{"compound": "w-GaN:Sc with Sc at 41.7% of cation sites", "system": "(0001) film at -1% biaxial strain, one quasi-random Ga28Sc20N48 cell, single domain", "method": "r²SCAN+rVV10", "remark": "not checked against measurements", "piezoelectric stress coefficient e33 [C m⁻²]": 1.59, "piezoelectric stress coefficient e31 [C m⁻²]": -0.60, "piezoelectric stress coefficient e15 [C m⁻²]": -0.30, "piezoelectric modulus e31,f of a laterally clamped film [C m⁻²]": -1.52}
{"compound": "C", "space_group": "Fd-3m", "system": "interstitial Li, charge +1, no free-carrier scattering, 1e20 defects/cm³", "method": "HSE06 (partly with r²SCAN force constants) + T-matrix and Boltzmann transport", "remark": "the same calculation in r2SCAN missed its lab check on dopants that give free carriers; from a small supercell, whose images affect the defect strongly", "lattice contribution to the thermal conductivity at 200 K [W m⁻¹ K⁻¹]": 3470, "lattice contribution to the thermal conductivity at 400 K [W m⁻¹ K⁻¹]": 1030, "lattice contribution to the thermal conductivity at 600 K [W m⁻¹ K⁻¹]": 700}